Simulation summary

Compound	Symmetry	System	Theory	Remark	Result
Ca2NiAuN	P4/mmm	neutral Au-on-Ni antisite, 30-atom cell	mBEEF	-	electronic DOS in a window of about ±0.4 eV centered on the Fermi energy 0.466 states/eV per atom
GaCu2Ni5	I4/mmm	neutral Vac_Ga, supercell size: 32 atoms	r²SCAN+rVV10	-	electronic DOS in a window of about ±0.4 eV centered on the Fermi energy 0.823 states/eV per atom; degree of spin polarisation around EF -48.48 %; net spin magnetisation per cell 7.906 μB; maximum local spin moment 0.599 μB
Sn2Pd9Hf	P4/mmm	Bi_Sn, substituted fraction x = 1/4	DFT-HSE06	-	electronic DOS in a window of about ±0.4 eV centered on the Fermi energy 0.197 states/eV per atom
Zr4GeP2	P21/m	-	DFT-PBEsol	-	electronic DOS in a window of about ±0.4 eV centered on the Fermi energy 0.490 states/eV per atom
Ru4Rh3	P63/m	-	HSE12	-	electronic DOS in a window of about ±0.4 eV centered on the Fermi energy 0.693 states/eV per atom
Ag2PdCd	P4/mmm	-	DFT-r2SCAN	-	electronic DOS in a window of about ±0.4 eV centered on the Fermi energy 0.265 states/eV per atom
In7N3P3As	Cm	-	DFT-HSE06	-	electronic DOS in a window of about ±0.4 eV centered on the Fermi energy 0.028 states/eV per atom
ordered Ga0.5Al0.5As	Cm	neutral Vac_Al, supercell size: 40 atoms	MGGAC	-	electronic DOS in a window of about ±0.4 eV centered on the Fermi energy 0.374 states/eV per atom
Cu2Rh3CoMo2	C222	-	r²SCAN-L	-	electronic DOS in a window of about ±0.4 eV centered on the Fermi energy 0.678 states/eV per atom
NbSi7C8	P-4m2	-	DFT-HSE06	-	electronic DOS in a window of about ±0.4 eV centered on the Fermi energy 0.222 states/eV per atom
Zr2ScBa3O9	P-3m1	Ca_Ba (site 2 of 2), substituted fraction x = 1/6	DFT-PBEsol	-	electronic DOS in a window of about ±0.4 eV centered on the Fermi energy 0.703 states/eV per atom
Pd3NaGe2	Imma	Cd_Pd (site 2 of 2), substituted fraction x = 1/18	vdW-DF3-opt2	-	electronic DOS in a window of about ±0.4 eV centered on the Fermi energy 0.273 states/eV per atom
Ga8CuZn7Eu4	I-42m	-	HISS	not the ground state; doubtful	electronic DOS in a window of about ±0.4 eV centered on the Fermi energy 0.319 states/eV per atom
Cu4O3	I41/amd	As substituting for O (site 2 of 2), 16.7% As	MS0	-	electronic DOS in a window of about ±0.4 eV centered on the Fermi energy 0.260 states/eV per atom; degree of spin polarisation around EF -30.39 %; net spin magnetisation per cell 1.286 μB; maximum local spin moment 0.591 μB
Y4ScP5	I4/m	neutral Y interstitial, 30-atom cell	DFT-r2SCAN	-	electronic DOS in a window of about ±0.4 eV centered on the Fermi energy 0.236 states/eV per atom
NiCoY2B2N2	P-4m2	-	DFT-PBEsol	-	electronic DOS in a window of about ±0.4 eV centered on the Fermi energy 0.316 states/eV per atom